DFT results

## cubic Ga$_3$BP$_4$ [P$\bar{4}$3m]
DFT (PBE) results
remark: doubtful: it includes the strain energy of another functional's geometry
E$_{mix}$ (ref. BP and GaP, both F$\bar{4}$3m): 138.8 meV/atom

## GaB3P4 [P-43m]
PBE+D3 results
remark: doubtful: it includes the strain energy of another functional's geometry
E$_{mix}$ (ref. BP and GaP, both F$\bar{4}$3m): 222.2 meV/atom

## GaBP2 [P-4m2]
r2SCAN+D3(BJ) results
remark: doubtful: the cell and its end members may not have kept one structure
E$_{mix}$ (ref. BP and GaP, both F$\bar{4}$3m): 242.9 meV/atom